DFT results

C7H5NO5Sr (P-1) | HSE06 | calculated VBM–CBM gap 4.27 eV
Cs3Rb3ZnF8 (R-3m) | r²SCAN | calculated Eg^dir 4.60 eV